Computed values

With r²SCAN with half a core hole, we obtain for an O atom (neighbours Ga at 1.98 Å (which has 4 O), In at 2.13 Å (5 O), Zn at 2.16 Å (5 O), In at 2.20 Å (5 O); 2.27 Å from the defect) at an O vacancy (charge +2; the missing O was bonded to 1 In, 2 Ga and 1 Zn; nearest metals Ga at 2.3 Å, In at 2.4 Å, Ga at 2.5 Å, Ga at 2.8 Å and Zn at 2.9 Å) in amorphous InGaZnO4 (remark: such values missed their lab check; a learned potential made the glass) an O K-edge XAS onset shift vs. the same atom in the defect-free structure of 0.09 eV and a ΔE_centroid (O K-edge XAS, relative to the same atom without the defect) of 0.54 eV.